DFT results

Compound & Symmetry & System & Functional & Result \\
\hline
rhombohedral O6 Sc3 V1 & R3, no. 146 & - & MACE-MPA-0 (machine-learned potential) & bulk modulus 171 GPa \\
orthorhombic Hg4 S1 Se1 Te2 & Amm2, no. 38 & - & HSE06 & volume 31.5 Å³ per atom \\
tetragonal Cs1 Hg1 K1 Se2 & I-4m2, no. 119 & - & PBEsol & shear modulus (Hill average) 4.73 GPa; Young's modulus (Hill average) 12.99 GPa; elastic constant C11 33.37 GPa; elastic constant C12 19.00 GPa; elastic constant C13 10.30 GPa; elastic constant C33 18.85 GPa \\
orthorhombic Hg1 Li2 Se2 Si1 Te2 & Fmm2, no. 42 & applied [010]–[100] shear of +2.4% & r²SCAN & energy relative to the unstrained cell 0.443 meV/atom; shear stress 0.218 GPa \\
tetragonal Cd2 Ge1 N4 Si1 & I-4, no. 82 & - & r²SCAN & energy of formation -0.41 eV per atom \\
NaSrHgBi & F-43m & - & LDA & volume 28.0 Å³ per atom \\
tetragonal Nb1 Pt1 Rh2 & P4/mmm, no. 123 & - & PET-MAD-S 1.6 (machine-learned potential) & energy of formation -0.67 eV per atom \\
hexagonal Li1 N1 O1 Ti1 & P-6m2, no. 187 & - & PBEsol & bulk modulus 185 GPa \\